Computed values

YHg (Pm-3m) by r2SCAN (remark: doubtful: the average over energy may be far from the value at the Fermi level itself, and can even change the other way) -> density of states within about 0.2 eV of the Fermi level 0.730 states/eV per atom
CuO (copper(II) oxide) (F4̄3m) by r2SCAN -> density of states within about 0.2 eV of the Fermi level 1.132 states/eV per atom, mean Fermi velocity 2.872 10⁵ m/s
rock-salt titanium monocarbide (Fm3̄m) by AM05 -> density of states within about 0.2 eV of the Fermi level 0.151 states/eV per atom, mean Fermi velocity 5.638 10⁵ m/s, Drude plasma energy (mean over directions) 3.573 eV, resistivity times mean free path, ρλ (mean over directions) 23.84 10⁻¹⁶ Ω m²
cubic BaMoO₃, +2% biaxial strain parallel to (110), zero out-of-plane strain by vdW-DF-C09 (remark: doubtful: the k-mesh, or the interpolation on it, may be too coarse) -> density of states within about 0.2 eV of the Fermi level 0.402 states/eV per atom
SnZrSe₂Te₂, 2D sheet by MS2 -> density of states within about 0.2 eV of the Fermi level 0.261 states/eV per atom
RuVO4 (Cmmm), -0.5% biaxial strain in the (001) plane by PBEsol+U -> density of states within about 0.2 eV of the Fermi level 0.582 states/eV per atom, energy relative to the unstrained cell 0.860 meV/atom, mean in-plane stress, positive in tension -1.914 GPa
BaSb2 (P21/m), -1.5% biaxial strain in the (001) plane by r2SCAN -> density of states within about 0.2 eV of the Fermi level 0.080 states/eV per atom, energy relative to the unstrained cell 3.045 meV/atom, mean in-plane stress, positive in tension -0.901 GPa
Au₂PdIn (P4/mmm), -1% biaxial strain parallel to (001) by PBEsol -> density of states within about 0.2 eV of the Fermi level 0.424 states/eV per atom, mean Fermi velocity 7.054 10⁵ m/s, mean in-plane stress, positive in tension -0.591 GPa